When MgZr2Zn3 [P4/mmm] is calculated with r2SCAN, the mean interband ε2 from 800 to 2500 nm is 34.

We ran r2SCAN+rVV10 on C5H6N2OS [P21/c] and found that its electron density of states mass is 5.9 m_e, its effective density of conduction states at 300 K is 3.6e+20 per cm³, its distance to the next conduction band is 0.00 eV, its hole mass is 2.9 m_e, its hole density of states mass is 3.5 m_e and its effective density of valence states at 300 K is 1.6e+20 per cm³.

We ran r2SCAN on Ba2MgAg4Al3 [P-4m2] and found that its states at the Fermi level per eV per atom of its element (Ba 5d) is 1.02, its states at the Fermi level per eV per atom of its element (Ag 4d) is 0.079 and its states at the Fermi level per eV per atom of its element (Al 3p) is 1.24.

We ran r2SCAN+rVV10 on CsGe2Cl5 [I4/mcm, No. 140] and found that its energy above hull is 15 meV/atom, its cohesive energy is 3.28 eV/atom and its density is 3.30 g/cm³.

When SrBi4Cu3O12 [Im-3, No. 204] is calculated with r2SCAN, the log moment slope with log volume is -0.98 and the hydrostatic bulk modulus is 147 GPa.

We ran r2SCAN on CaAg8Ga4 [I4/mmm, No. 139] and found that its permittivity at 633 nm (ε1) is -18 and its permittivity at 633 nm (ε2) is 23.

We ran r2SCAN on CaPd4Zn2Al [R-3m] and found that its field gradient Vzz (Ca) is -2.71 ×10²¹ V/m², its field gradient's asymmetry (Ca) is 0.00, its quadrupole coupling size (Ca) is 2.67 MHz, its highest NQR line (Ca) is 0.572 MHz, its field gradient Vzz (Zn) is 4.17 ×10²¹ V/m² and its field gradient's asymmetry (Zn) is 0.00.

We ran r2SCAN+rVV10 on Rb3LiPa2S6 [C2/m, No. 12] and found that its net magnetic moment is 0.0 μB/atom.

When Sn2Se3 [P-3m1, No. 164] is calculated with r2SCAN+rVV10, the shear modulus is 17.5 GPa, the Young's modulus is 45.4 GPa, the Poisson ratio is 0.30, the density is 6.03 g/cm³, the hydrostatic bulk modulus is 36.2 GPa and the universal anisotropy index is 0.81.

We ran r2SCAN on Heusler Co2TiSn [Fm-3m] and found that its mean Bader basin volume (Co) is 14.1 Å³, its mean Bader basin volume (Ti) is 9.8 Å³ and its mean Bader basin volume (Sn) is 17.6 Å³.

When Cs2Y2PaS6 [C2/m] is calculated with HSE06, the calculated band gap is 2.0 eV.

We ran r2SCAN on CaPtGa [Pnma, No. 62] and found that its bulk modulus is 92 GPa.

When NaAu(NO3)4 [P21/c, No. 14] is calculated with r2SCAN, the field gradient Vzz (Na) is 0.94 ×10²¹ V/m², the field gradient's asymmetry (Na) is 0.71, the quadrupole coupling size (Na) is 2.37 MHz and the highest NQR line (Na) is 1.28 MHz.

We ran r2SCAN on Zr2Pd2CuAuIn2 [P-4m2] and found that its mean Bader charge (Zr) is 1.65 e, its mean Bader charge (Pd) is -1.05 e, its mean Bader charge (Cu) is -0.56 e, its mean Bader charge (Au) is -1.15 e and its mean Bader charge (In) is 0.25 e.

When Mg2Ni3Ga [P63/mmc] is calculated with r2SCAN, the plasma frequency is 4.74 eV, the rms Fermi velocity is 5.10 ×10⁵ m/s, the resistivity times mean free path is 11.5 ×10⁻¹⁶ Ω m², the lowest plasma frequency is 3.51 eV, the highest plasma frequency is 6.53 eV and the resistivity times mean free path along best axis is 6.19 ×10⁻¹⁶ Ω m².

We ran r2SCAN+rVV10 on RbK2AgO [P4/mmm, No. 123] and found that its hole mass (in the ab plane) is 14 m_e and its hole mass (along c) is 0.61 m_e.